First-principles data

Formula & Symmetry & System & measured & Theory & Remark & Heat of formation [eV atom⁻¹] \\
\hline
Ba$_{2}$O$_{6}$TiZr & Fm-3m, #225 & - & - & PBEsol & - & -3.3 \\
AlGaN$_{3}$Sc & Cc, #9 & - & - & SevenNet-0+D3(BJ) (machine-learned potential) & - & -1.3 \\
GeMg$_{3}$O$_{4}$ & Cm, #8 & - & - & rVV10 & - & -2.4 \\
bridgmanite (magnesium metasilicate) & - & - & formation enthalpy = -2.9955 eV/atom (perovskite, 298.15 K) & MACE-MPA-0 (machine-learned potential) & - & -2.7 \\
ZrTiN2 & C2/m & C2/m order & - & LDA & - & -2.2 \\
Hf$_{3}$MoN$_{4}$ & Imm2, #44 & - & - & LDA & - & -1.8 \\
Sb$_{3}$ScSe$_{3}$Te$_{3}$ & R3m, #160 & - & - & PBE+D3(BJ) & - & -0.5 \\
B$_{2}$CoRu & P2$_{1}$/m, #11 & - & - & PBEsol & - & -0.3 \\
CuO$_{2}$Zn & F-43m, #216 & - & - & revPBE & - & -0.9 \\
In8N7Sb & Cm & - & - & PBE & - & 0.2 \\
Ti4CN3 & R-3m & - & - & PBEsol & - & -1.7 \\
ordered Sn$_{0.125}$Ge$_{0.625}$Si$_{0.25}$ & P3m1, #156 & 10% unlike-species pairs, P3m1 ordering & - & r²SCAN & - & 0.1 \\
C$_{2}$Ge$_{2}$PbSi$_{3}$ & R3m, #160 & - & - & PBEsol & - & 0.2 \\
Ge$_{2}$SbScSe$_{5}$ & P3m1, #156 & - & - & rev-vdW-DF2 & - & -0.7 \\
AlGa$_{5}$Sb$_{6}$ & Cm, #8 & - & - & PBEsol & - & -0.1 \\
TiHfGe2 & P-6m2 & - & - & LDA & - & -0.5 \\
LiNaNb$_{2}$O$_{6}$ & Cmmm, #65 & - & - & PBE & - & -2.5 \\
C$_{12}$CdLi & P6/mmm, #191 & - & - & PBEsol & - & 0.0 \\
Ba2HgCoO4 & P4/mmm & - & - & PBEsol & - & -1.7 \\
Mo$_{2}$O$_{12}$TeW & Imm2, #44 & - & - & PBEsol & - & -1.6 \\
Bi$_{3}$NZn & Pm-3m, #221 & - & - & PET-OMat-S (machine-learned potential) & - & 0.6 \\
BiVAs2Br2 & Pmm2 & - & - & r2SCAN+rVV10 & doubtful: it includes the strain energy of another functional's geometry & -0.5 \\
Pb$_{4}$SnTe$_{5}$ & I4/mmm, #139 & - & - & PBE & - & -0.4 \\
Bi$_{2}$PbSn & R3m, #160 & - & - & MACE-MPA-0 (machine-learned potential) & doubtful: it relaxed to a cell whose proportions differ from the given one's by over 8% & 0.1 \\
Ag$_{2}$NiSn & Pm, #6 & - & - & SevenNet-0 (machine-learned potential) & - & 0.0 \\
RbCoZn3F9 & P1 & - & - & PBE+U & - & -2.6 \\
CaMg$_{4}$O$_{5}$ & Immm, #71 & - & - & LDA & - & -3.1 \\
Al$_{9}$NbZr$_{2}$ & C2/m, #12 & - & - & SCAN & doubtful: it includes the strain energy of another functional's geometry & -0.5 \\
Pb$_{3}$Ru$_{2}$ & P-4c2, #116 & - & - & PBE & doubtful: it includes the strain energy of another functional's geometry & 0.3 \\
ordered Ta$_{0.75}$Nb$_{0.25}$C & Cmmm, #65 & - & - & PET-OMat-S (machine-learned potential) & - & -0.6 \\
ordered Si$_{1.5}$Ge$_{0.5}$C & I-4m2, #119 & - & - & PET-MAD-S 1.6 (machine-learned potential) & - & 0.1 \\
Ga$_{2}$Zn & P4/mmm, #123 & - & - & PBE & - & 0.0 \\